Simulation summary

Formula; Space group; Theory; Formation enthalpy [eV per atom]
BiAs₃Se₂Te₄; Imm2; r2SCAN meta-GGA; 0.10